First-principles data

According to a model fitted to full electron-phonon transport (PBEsol, on bands fitted to HSE06's, with spin-orbit coupling), ZnCdSi$_2$P$_4$ [I$\bar{4}$, No. 82] has an n-type PF_max (averaged over directions, model fitted to full electron-phonon matrix elements) of 17 μW/(cm K²). According to HSE06+D3, CsNO3 [Pmmn] has a formation energy per atom of -1.1 eV per atom. In the lab, CsNO3 (P31) shows a formation enthalpy of -121.14 kcal/mol (298 K).